Bi4O8S4Th3 in I4/mmm, No. 139 was studied in r2SCAN+rVV10 (remark: or more), where its electron mass in the heaviest direction equals 50 mₑ and its hole mass in the heaviest direction equals 50 mₑ.